Simulation summary

- Cu2ZnO4 (Fd-3m): r2SCAN bulk modulus 185 GPa
- GdRuC2 (Cmcm): r2SCAN bulk modulus 176 GPa
- Ag2MnCr2S6 (C2/m): r2SCAN bulk modulus 45 GPa
- SrPd6Sb4 (P-6m2): r2SCAN bulk modulus 112 GPa
- NiAuGe2 (P-3m1): r2SCAN bulk modulus 128 GPa
- Sr2PtZrO6 (Fm-3m): r2SCAN bulk modulus 181 GPa
- C22H22MnN8O6S2 (P-1): r2SCAN+rVV10 bulk modulus 14 GPa
- ZrPdCu2 (Pmmn): r2SCAN bulk modulus 153 GPa
- Ca5C2Se (Cm): r2SCAN bulk modulus 28 GPa
- LaMgAuIn (F-43m): r2SCAN bulk modulus 64 GPa
- beta-Cu2HgI4 (I-42m): r2SCAN+rVV10 bulk modulus 25 GPa
- Ag2GeSeS2 (Cmc21): r2SCAN bulk modulus 55 GPa
- La6O5N (C2/m): r2SCAN bulk modulus 133 GPa
- MgMn2GaO6 (P1): r2SCAN+U bulk modulus 198 GPa
- Ba6Ga5N (R-3c): r2SCAN bulk modulus 30 GPa
- betaII-Li2FeSiO4: r2SCAN+U bulk modulus 98 GPa
- InHfTaO6 (P-31c): r2SCAN bulk modulus 179 GPa
- Mn(O2)2 (P2/m): r2SCAN bulk modulus 71 GPa
- Hf2Fe2Zn (Immm): r2SCAN bulk modulus 130 GPa
- ZrTi4Te8 (R-3m): r2SCAN+rVV10 bulk modulus 48 GPa
- Sr3AsBrCl2 (P4/mmm): r2SCAN+rVV10 bulk modulus 36 GPa
- Ca2ScMoO6 (P21/c): r2SCAN+U bulk modulus 164 GPa
- Sc3RhZn3Ge2 (P-62m): r2SCAN bulk modulus 107 GPa
- YPSe3S (P-1): r2SCAN+rVV10 bulk modulus 21 GPa
- Zr2TiPt (P4/mmm): r2SCAN bulk modulus 130 GPa
- Pd2ZnAl8 (C2/m): r2SCAN bulk modulus 110 GPa
- Sc12ZnIn3 (P4/mmm): r2SCAN bulk modulus 64 GPa
- Y5SbS5 (C2/m): r2SCAN+rVV10 bulk modulus 73 GPa
- Sc3Pd4In (P4/mmm): r2SCAN bulk modulus 124 GPa
- La6In5Sn (Cmmm): r2SCAN bulk modulus 51 GPa
- Ba2PdH2S10O34 (P-1): r2SCAN bulk modulus 27 GPa
- CrVMo2O6 (R3): r2SCAN+U bulk modulus 209 GPa